Computed values

According to r²SCAN+rVV10 shifted to the HSE06 gap, rhombohedral ErTb₃K₄S₈ in R3̄m, no. 166 (remark: 4f levels left out) has an onset of direct absorption at 1 per μm of 3.86 eV, a theoretical onset above band gap of 0.66 eV, an onset of direct absorption at 10 per μm of 3.96 eV, a direct absorption at 589 nm of 0.00 per μm and an efficiency of an ideal solar cell 0.5 μm thick by direct absorption of 0.2 %.
According to r²SCAN shifted to the HSE06 gap, monoclinic LiCm(CN₂)₂ in P2₁/m, no. 11 has an onset of direct absorption at 1 per μm of 4.55 eV, a theoretical onset above band gap of 0.18 eV, an onset of direct absorption at 10 per μm of 4.65 eV, a direct absorption at 589 nm of 0.00 per μm and an efficiency of an ideal solar cell 0.5 μm thick by direct absorption of 0.0 %.